DFT results

Crystal, Symmetry, System, Method, Result
intermetallic FeCo4, P-6m2, -, PBEsol, density of states within about 0.4 eV of the Fermi level 1.333 states/eV per atom; spin polarisation near the Fermi level -8.87 %; largest spin moment on one atom 1.618 μB
intermetallic Pt2AuAg8, C2/m, "(001) surface plane, 12.2 Å film", HSEsol, work function 4.46 eV